formula & symmetry & system & method & remark & result \\
\hline
hydroxylated monoclinic HfO2(-111), with 2.3 terminal OH and 2.3 bridging OH per nm² & - & N atom (in C9H16HfN2; bonded to 2 C and Hf, and to Hf of the surface; N-C 1.38 to 1.47 Å, N-Hf 2.30 Å, N-surface Hf 2.37 Å) of the adsorbed product of the step O-Hf(C5H5)(NMe2)2* + O → O-Hf(C5H5)(NMe2)(NMeCH2)* + OH (earlier: HfCp(NMe2)3 binds at O-H and loses NMe2 as HNMe2), coverage 0.76 per nm² & r2SCAN+rVV10 & the product may have lower forms & height above the adsorbate-free surface's top heavy atom 0.6 Å \\
rutile TiO₂, clean (110) surface & - & ordered monolayer of the thiol C11H24OS (R-SH → RS* + H*, R = 11-hydroxyundecyl, H* on a surface anion), packing density 5.23 molecules/nm², 2 per supercell & optB88-vdW on rev-vdW-DF2 geometries & this kind of calculation missed its lab check; sensitive to the slab's thickness; such changes were mostly too negative; not every molecule is bonded to the surface; protons moved, so the layer isn't quite the equation's product & change in work function on coating (the step in the vacuum level, with no band bending) 0.89 eV \\
reaction [Ru(C₂H₄NO₂)(H₂O)₄]⁺ + C₂H₄NO₂⁻ ⇌ [Ru(C₂H₄NO₂)₂(H₂O)₂] + 2 H₂O in aqueous solution & - & ligand, in any protonation state: glycinate & PBE0-D3(BJ)/SMD//B3LYP-D4 with 12 explicit outer waters & the same calculation in ωB97M-V/SMD missed its lab check; the method's mean absolute error on like measurements is 3.3 log units & log10 of the binding constant at 25 °C 12.6 \\
Si & - & substitutional Ga neighboring Mn in an interstitial position, net spin moment: 5 μB for charge +1, 4 μB for charge 0 & HISS + one-dimensional multiphonon theory with HSE06 coupling & from an extrapolated curve; other routes probably dominate; such values missed their lab check badly, and real capture can be far faster & direct multiphonon capture cross-section at 300 K (electron capture at charge +1) 2.5e-14 cm² \\
elementary step AlHCl* → AlH* + Cl* at the Al/Ru-terminated (110) surface of RuAl & - & - & harmonic transition-state theory on optB88-vdW//rev-vdW-DF2 & the same calculation in rev-vdW-DF2 missed its lab check on barriers & log10 of the forward rate constant in s⁻¹ (200 °C) 4.0; log10 of the forward rate constant in s⁻¹ (300 °C) 5.5; log10 of the forward rate constant in s⁻¹ (400 °C) 6.5; log10 of the backward rate constant in s⁻¹ (300 °C, per site at unit coverages) 11.8 \\
the reaction Si2H6* → 2 SiH3* on Si-terminated NiSi2(111) precovered with 15.6 Ni per nm² & - & 1.15 nm² cell & RPBE//rev-vdW-DF2 & the surface itself rearranges; an adsorbate has partly split & activation barrier from the adsorbed reactant 0.45 eV \\
amorphous Si₃N₄ with NH₂ and NH surface densities of 4.3 and 4.3 nm⁻² & - & etch step (*N)SiF3 + HF(g) + HF(g) → *NH + HF(g) + SiF4(g) (HF breaking the last Si-N back bond, with a second HF as the proton's relay; once the site has reacted with 2 HF), Si site with initial Si-F bond lengths of 1.57, 1.58 and 1.59 Å and Si-N of 1.68 Å, cleavage of the 1.68 Å bond, 1.16 nm² surface cell & rev-vdW-DF2//r2SCAN+rVV10 & r2SCAN+rVV10 missed its lab check on barriers; a barrierless path may exist; a higher saddle may lie on the way; its edge-sharing tetrahedra may be unusually reactive; one patch of a glass that a learned potential made; one site of one small amorphous model; the by-product is still bonded; the reference surface relaxed to a lower form; the saddle covers only a later part of the step; the saddle covers only part of the step; the surface is metastable, as it has a lower form & reverse barrier (from the adsorbed products) 0.52 eV \\
CuAu-I ordered GaInAs₂ & P4̄m2 & In-on-As antisite defect, ordered phase of the alloy, minimum-energy defect configuration at each q & HSE06 & the spin is unsure; not checked against measurements & transition level above the valence band top at a hydrostatic volume change of -1.5% (+1/0) 0.162 eV; transition level above the valence band top at a hydrostatic volume change of +1.5% (+1/0) 0.223 eV; transition level above the valence band top at +2% biaxial strain in the (001) plane (+1/0) 0.416 eV; transition level above the valence band top at -1% strain under uniaxial stress along [100] of the tetragonal cell in the most favourable orientation (+1/0) 0.080 eV; transition level above the valence band top at +1% strain under uniaxial stress along [100] of the tetragonal cell in the most favourable orientation (+1/0) 0.198 eV \\
Ga-Zn-O in the amorphous phase (Ga:Zn at. ratio 2:1) & - & Zn atom (bonded to 4 O; 3.56 Å from the defect) at an O vacancy (charge 0; the missing O was bonded to 2 Ga and 1 Zn; nearest metals Ga at 1.2 Å, Ga at 1.5 Å, Zn at 2.7 Å, Ga at 3.5 Å and Zn at 3.6 Å) & r2SCAN & not checked against measurements; a learned potential made the glass; includes a lasting rearrangement of the glass; with the core hole its sign may differ & initial-state Zn 1s binding-energy shift (relative to its element's mean in the defect-free film) -0.10 eV; initial-state Zn 1s binding-energy shift (relative to the same atom without the defect) 0.28 eV \\
hydrogenated amorphous silicon carbide (SiC:H) with 42% H (modelled as Si40C44H60) & - & reaction Si-H + HBr → Si-Br + H2 of one molecule with one Si-H bond, at one 1.48 Å bond picked as typical, with the attacked Si bonded to 1 H and 3 C, and the leaving H to 1 Si, at the transition state & r2SCAN+rVV10 & the glass is a bond-switching model & Bader charge of the attacked Si 2.68 e; Bader charge of the leaving H -0.25 e; Bader charge of the molecule's Br -0.57 e; Bader charge of the transferred H 0.10 e \\
α-cristobalite SiO2(101) with 4.9 Si-H per nm² & - & one impact of a neutral 25 eV Ar atom, incident along the normal, aimed at a point 0.1 Å from the highest Si atom, on a line that passes 0.68 Å from H 1.3 Å above the top and 0.10 Å from Si at the top, slab at 0 K, depths below the host's highest atom, negative above it & r2SCAN molecular dynamics & the total energy wasn't well conserved; one trajectory, not a mean & gain in potential energy (at 51.2 fs) 12.48 eV; gain in potential energy (at 78.4 fs) 15.77 eV; gain in potential energy (at 103.8 fs) 14.96 eV; gain in potential energy (at 143.9 fs) 9.24 eV; gain in potential energy (at 345.1 fs) 6.80 eV \\
Cu(111) with adsorbed CHCHCHCHCCH & - & - & RPBE//rev-vdW-DF2 & the same calculation in rev-vdW-DF2 missed its lab check & formation energy (against CH4(g) and H2(g)) 10.76 eV \\
MgF₂(110) slab & - & reaction Mg* + 2 F* + Zn(C2H5)2(g) → Mg vacancy + MgF(C2H5)(g) + ZnF(C2H5)(g) at a top Mg atom (originally bonded to 5 F), cell area 1.58 nm² & HSE06-D3(BJ)//r2SCAN+rVV10 & r2SCAN+rVV10 missed its lab check on which materials etch & overall reaction energy per atom removed 6.81 eV \\
GaN & - & Ta in an interstitial position, total spin moment of 1 μB in the +2 charge state and 0 μB in the +1 charge state, with a metastable structure in the +2 charge state & DD-r2SCAN & the same atoms are lower as another defect; such barriers missed their lab check, and real ones can be far lower & classical capture barrier from the configuration-coordinate curves (electron capture at charge +2) 0.27 eV; Marcus capture barrier (electron capture at charge +2) 0.14 eV \\
F ingress at the Si-terminated (011) face of PtSi & - & cell axes with b < a < c, weakest-bound atom of 10.1 F/nm² adsorbed (8 per cell), the other adatoms kept on the surface, from the most stable surface site into the most stable site within the top 2.37 Å & r2SCAN+rVV10 on rescaled rev-vdW-DF2 geometries & not checked against measurements; the layer reconstructs the surface, and other reconstructions may be lower; metastable, as a structure with a displaced host atom lies lower; the saddle leads to a state with a displaced host atom; the saddle leads to a state with another adatom moved & overall barrier (without zero-point energy) 3.28 eV \\
a-InGaZnO₄ terminated by OH at an areal density of 6.9 nm⁻² & - & band of the Ga-O stretch of OH bonded to Ga (mixed with the bend of OH bonded to two Zn; the lower in wavenumber of 2 such; 2 modes per cell) at the reacting site before the step O-H* + AlMe3 → O-AlMe2* + CH4, simulation cell of 1.2 nm² & r2SCAN+rVV10 & such values missed their lab check in r2SCAN+rVV10; one small patch, and a learned potential made the glass & harmonic wavenumber (intensity-weighted mean) 619 cm-1; harmonic wavenumber with D in place of H 513 cm-1 \\
Ga-Zn-O in the amorphous phase (Ga:Zn at. ratio 1:5) & - & O atom (bonded to 1 Ga and 3 Zn; 3.56 Å from the defect) at interstitial H (charge +1; as a hydroxyl; nearest metals Zn at 2.4 Å, Zn at 2.5 Å, Zn at 2.5 Å, Zn at 2.6 Å and Zn at 2.8 Å) & r2SCAN & not checked against measurements; a learned potential made the glass; includes a lasting rearrangement of the glass; without the cell's charged background, about 0.2 eV higher per unit of positive charge; with the core hole its sign may differ & initial-state O 1s binding-energy shift (relative to its element's mean in the defect-free film) 0.38 eV; initial-state O 1s binding-energy shift (relative to the same atom without the defect) -0.08 eV \\
baddeleyite (ZrO₂) & - & Zr-site Si neighboring a vacancy on the O sublattice, defect charge +1, S = 1/2, O position (3 × Zr, d_avg = 2.09 Å), ~C1 point symmetry & HSE06 & this charge is never the stable one & net spin on all the O atoms 0.31 electrons; net spin on all the Si atoms 0.01 electrons; net spin on all the Zr atoms 0.68 electrons \\
bilayer of GaSe-type Ga2SSe (Se-Ga-Ga-S from the bottom) on GaSe-type Ga2SSe (S-Ga-Ga-Se from the bottom) with its upper layer shifted 1/6 of the cell's long diagonal from AbbA AccA stacking & - & sites lettered from the bottom, anions in capitals, AbbA BaaB is at 1/3 & r2SCAN+rVV10 & not checked against measurements & energy relative to AbbA BaaB stacking 38.13 meV per unit cell; interlayer spacing between the facing atomic planes 3.681 Å \\
amorphous InGaZnO_x (In/Ga/Zn molar ratio 3/1/1) & - & O vacancy holding one H (charge 0; as H on metal; the missing O was bonded to 2 In and 2 Zn; nearest metals Zn at 1.9 Å, In at 2.3 Å, In at 2.3 Å, Zn at 2.5 Å and Zn at 3.1 Å) & LAK on r2SCAN geometries & not checked against measurements; a learned potential made the glass; it may ionize in a larger cell; this form is never the stable one in HSE06 & standard deviation of the whole ESR pattern from In, Ga and H hyperfine splittings 495.1 mT; standard deviation of the whole ESR pattern from In, Ga and H hyperfine splittings (without the nucleus that adds most) 20.0 mT; participation ratio of the spin (as a share of a cell of about 170 atoms) 0.039 \\
the reaction HfH(NH2)CpCl* → HfH(NH2)(Cp)* + Cl* on Hf/N-terminated HfN(100) & - & - & optB88-vdW//rev-vdW-DF2 & this method puts whole depositions too far uphill & reaction energy (each species adsorbed separately) 0.27 eV \\
hydrogen interstitial (H_i) in the vicinity of the monolayer MoS₂/a-Al₂O₃ interface & - & 0.4 Å into the monolayer MoS2 from interface 2, bonded to 1 S at charge +1, bonded to 1 S at charge -1 & TASK & one site in one model; shallow levels aren't counted & stable charge with the Fermi level at the VBM of monolayer MoS2 1 e; stable charge with the Fermi level at the CBM of monolayer MoS2 -1 e \\
V_O–H complex near the a-Al₂O₃/β-Ga₂O₃(2̄01) interface & - & a-Al₂O₃ side of interface 2, d = 0.7 Å & r2SCAN & one site in one model; not checked against measurements & binding energy (positive if bound) relative to a free H atom (charge +1 before and after) 3.45 eV; binding energy (positive if bound) relative to a free H atom (Fermi level at the CBM of β-Ga2O3) 3.26 eV \\
α-quartz GeO2 & P3121 & Si on Ge's site next to Si on Ge's site, charge 0, atom: O with 2 Si at 1.62 to 1.63 Å, 1.6 Å from the defect & r2SCAN ΔSCF & such values missed their lab check & core-level O 1s binding-energy shift (relative to the perfect crystal) 0.31 eV; initial-state part of the O 1s shift (relative to the perfect crystal) -0.46 eV; final-state (screening) part of the O 1s shift (relative to the perfect crystal) 0.77 eV \\
amorphous In-Ga oxide (In:Ga = 1:2) & - & O atom (bonded to 1 In and 2 Ga at 1.82 to 2.18 Å), defect-free, quenched sample 8 & r2SCAN with semicore states & such values missed their lab check; a learned potential made the glass & quadrupole coupling C_Q of ¹⁷O 6.08 MHz \\
the reaction HfCpCl3* + Si* → HfCpCl2* + SiCl* on Si-terminated HfSi(210) (axes b < c < a) & - & - & harmonic transition-state theory on rev-vdW-DF2 & this method missed its lab check on barriers; no saddle, and the path may rise further & log10 of the forward rate constant in s⁻¹ (200 °C, per site at unit coverages) 4.3; log10 of the forward rate constant in s⁻¹ (300 °C, per site at unit coverages) 5.8; log10 of the forward rate constant in s⁻¹ (400 °C, per site at unit coverages) 6.9; log10 of the backward rate constant in s⁻¹ (300 °C, per site at unit coverages) 6.6 \\
CoSi & P2₁3 & N atoms dispersed at random in the lattice interstices, 12.0 per 100 host sites, ferromagnetic initial configuration, static lattice, directionally averaged & PBEsol + Kubo-Greenwood & not checked against measurements; unreliable and perhaps mostly an artifact, as the method gives even the perfect crystal a sizable resistivity; the host has few or slow carriers, so it may be off severalfold; not fully relaxed & residual resistivity of one spin channel alone (spin parallel to the starting moments) 680 μΩ cm; residual resistivity of one spin channel alone (spin antiparallel to the starting moments) 690 μΩ cm \\
alpha-Al₂O₃ & R3̄c & Al-site Y neighboring a native O interstitial, charge +1, spin 1/2, about C1 symmetry, nucleus: Al with 6 O at 1.77 to 1.96 Å, 1.79 Å from the atom with the most spin & r2SCAN on HSE06 geometries & the isotropic part lacks core polarization & isotropic ²⁷Al hyperfine coupling a -15.8 MHz; axial ²⁷Al hyperfine coupling b (A∥ = a + 2b) 1.17 MHz \\
bare Ni(111) substrate & - & ordered monolayer of the thiol C11H25NS (R-SH → RS* + ½ H2, R = 11-aminoundecyl), packing density 5.5 molecules/nm², 2 per supercell & rev-vdW-DF2 & this kind of calculation missed its lab check & monolayer thickness (from the uncoated surface's top atom to the molecules', not counting H) 16.0 Å \\
Ru(0001)/a-Al₂O₃/Ru(0001) & - & Ru atom (bonded to 12 Ru at 2.61 to 2.73 Å; 4.2 Å into the electrode from the electrode's outer plane) in a stack & PBEsol ΔSCF on r2SCAN geometries & atoms' shifts narrowly missed their lab check; one small model of the interface; the stack has a lower, rebuilt form & difference of the Ru 3d binding energy from that of gaseous RuO4 (the solid's counted from the Fermi level, and the gas's from the vacuum level) -14.57 eV; core-level Ru 3d binding-energy shift (relative to the mean line inside the electrode) 0.00 eV; initial-state part of the Ru 3d shift (relative to the mean line inside the electrode) 0.00 eV; final-state (screening) part of the Ru 3d shift (relative to the mean line inside the electrode) 0.00 eV \\
Zn on Ta's site in amorphous TaB2 & - & mean over sites & RPBE on r2SCAN geometries & not checked against measurements; a learned potential made the glass; some hops end in hardly any well; only 2 sites gave a value; sites were chosen for an easy hop of the host's atom & barrier to hop into a neighbouring Ta vacancy 0.30 eV \\
In-Ga-O in the amorphous phase (In:Ga at. ratio 1:5) & - & In atom (bonded to 6 O; 2.71 Å from the defect) at interstitial H (charge +1; as a hydroxyl; nearest metals Ga at 2.5 Å, Ga at 2.6 Å, In at 2.7 Å, Ga at 3.2 Å and Ga at 3.4 Å) & r2SCAN & not checked against measurements; a learned potential made the glass; includes a lasting rearrangement of the glass; without the cell's charged background, about 0.2 eV higher per unit of positive charge; with the core hole its sign may differ & initial-state In 1s binding-energy shift (relative to its element's mean in the defect-free film) 0.03 eV; initial-state In 1s binding-energy shift (relative to the same atom without the defect) 0.22 eV \\